transition-state theory on rev-vdW-DF2//r2SCAN+rVV10 predicts that tricarbonyl(trimethylenemethane)ruthenium adsorbed on a full inhibitor layer of butyl(dimethylamino)dimethylsilane (bound by SiMe2(nBu)(NMe2) + H* → SiC6H15* + C2H7N; 0.7 per nm²) on methylated amorphous SiO2 (a model of SiOCH), with 2.8 Si-CH3 and 1.4 OH per nm² (1.45 nm² cell) (remark: not checked against measurements; one patch of a glass that a learned potential made; the slab may have a lower form; with estimated vibrations) has a base-10 logarithm of the rate constant for desorption of the intact molecule in s⁻¹ at 150 °C of 12.6.

transition-state theory on optB88-vdW//r2SCAN+rVV10 predicts that bis(tert-butylimido)bis(dimethylamido)molybdenum adsorbed on a full inhibitor layer of butanal (bound by butanal → C4H7O* + ½ H2; 4.0 per nm²) on bare tungsten(110) (1.48 nm² cell) (remark: not checked against measurements; with estimated vibrations) has a base-10 logarithm of the rate constant for desorption of the intact molecule in s⁻¹ at 150 °C of 9.3, a base-10 logarithm of the rate constant for desorption of the intact molecule in s⁻¹ at 250 °C of 11.3 and a base-10 logarithm of the rate constant for desorption of the intact molecule in s⁻¹ at 350 °C of 12.7.

transition-state theory on rev-vdW-DF2//r2SCAN+rVV10 predicts that bis(2,4-dimethylpentadienyl)ruthenium adsorbed on a full inhibitor layer of acetic acid (bound by AcOH + NH2* → C2H3O2* + NH3; 4.3 per nm²) on amorphous Si3N4 with 4.3 NH2 and 4.3 NH per nm² (1.16 nm² cell) (remark: not checked against measurements; one patch of a glass that a learned potential made; the slab has a lower form; with estimated vibrations) has a base-10 logarithm of the rate constant for desorption of the intact molecule in s⁻¹ at 150 °C of 12.3.

transition-state theory on rev-vdW-DF2//r2SCAN+rVV10 predicts that Mo(CO)6 adsorbed on a full inhibitor layer of butyl(dimethylamino)dimethylsilane (bound by SiMe2(nBu)(NMe2) + H* → SiC6H15* + C2H7N; 2.7 per nm²), less one molecule per cell, on amorphous Al$_2$O$_3$ with 7.2 OH/nm² (1.11 nm² cell) (remark: not checked against measurements; one patch of a glass that a learned potential made; the reference layer relaxed to a lower form; the slab has a lower form; with estimated vibrations) has a base-10 logarithm of the rate constant for desorption of the intact molecule in s⁻¹ at 150 °C of 12.9.

transition-state theory on optB88-vdW//r2SCAN+rVV10 gives tetraisopropoxohafnium adsorbed on a full inhibitor layer of butanethiol (bound by BuSH → C4H9S* + ½ H2; 6.1 per nm²) on bare copper(111) (1.48 nm² cell) (remark: not checked against measurements; with estimated vibrations) a base-10 logarithm of the rate constant for desorption of the intact molecule in s⁻¹ at 150 °C of 9.0, a base-10 logarithm of the rate constant for desorption of the intact molecule in s⁻¹ at 250 °C of 11.1 and a base-10 logarithm of the rate constant for desorption of the intact molecule in s⁻¹ at 350 °C of 12.5.

transition-state theory on r2SCAN+rVV10 predicts that bis(ethylbenzene)molybdenum adsorbed on a full inhibitor layer of ethanol (bound by EtOH → C2H5O* + ½ H2; 6.7 per nm²) on TiN(100) (clean surface) (1.78 nm² cell) (remark: not checked against measurements; its electronic state is in doubt; with estimated vibrations) has a base-10 logarithm of the rate constant for desorption of the intact molecule in s⁻¹ at 150 °C of 11.8.

transition-state theory on optB88-vdW//r2SCAN+rVV10 gives H2 adsorbed on hydroxylated monoclinic ZrO2(-111), with 4.5 bridging OH per nm², carrying the product of MoCl5 → MoCl4* + Cl* (1.33 nm² cell) (remark: not checked against measurements; the precursor's own reaction is doubtful; the reference surface relaxed to a lower form) a base-10 logarithm of the rate constant for desorption of the intact molecule in s⁻¹ at 150 °C of 12.9, a base-10 logarithm of the rate constant for desorption of the intact molecule in s⁻¹ at 250 °C of 13.0, a base-10 logarithm of the rate constant for desorption of the intact molecule in s⁻¹ at 350 °C of 13.0 and a base-10 logarithm of the rate constant for desorption of the intact molecule in s⁻¹ at 450 °C of 13.1.

transition-state theory on optB88-vdW//r2SCAN+rVV10 gives Mo(CO)6 adsorbed on a full inhibitor layer of butylamine (bound by BuNH2 → C4H10N* + ½ H2; 5.9 per nm²) on bare molybdenum(110) (1.54 nm² cell) (remark: not checked against measurements; with estimated vibrations) a base-10 logarithm of the rate constant for desorption of the intact molecule in s⁻¹ at 150 °C of 11.8 and a base-10 logarithm of the rate constant for desorption of the intact molecule in s⁻¹ at 250 °C of 12.7.

transition-state theory on optB88-vdW//r2SCAN+rVV10 predicts that tetrakis(ethylmethylamido)hafnium adsorbed on a full inhibitor layer of acetic acid (bound by AcOH → C2H3O2* + ½ H2; 7.6 per nm²) on bare ruthenium(0001) (1.57 nm² cell) (remark: not checked against measurements; the inhibitors move aside, over an unknown barrier; with estimated vibrations) has a base-10 logarithm of the rate constant for desorption of the intact molecule in s⁻¹ at 150 °C of 10.8 and a base-10 logarithm of the rate constant for desorption of the intact molecule in s⁻¹ at 250 °C of 12.7.

transition-state theory on optB88-vdW//r2SCAN+rVV10 predicts that a full inhibitor layer of benzaldehyde (bound by benzaldehyde → benzaldehyde*) on amorphous HfO$_2$ with 6.7 OH/nm² (1.19 nm² cell, 0.8 molecules per nm²) (remark: r2SCAN+rVV10 missed its lab check on layers' densities and losses; one more molecule would fit; one patch of a glass that a learned potential made; this layer may not form) has a base-10 logarithm of the rate constant for desorption of the intact molecule in s⁻¹ at 150 °C of 3.1, a base-10 logarithm of the rate constant for desorption of the intact molecule in s⁻¹ at 250 °C of 6.0, a base-10 logarithm of the rate constant for desorption of the intact molecule in s⁻¹ at 350 °C of 7.9 and a base-10 logarithm of the rate constant for desorption of the intact molecule in s⁻¹ at 450 °C of 9.2.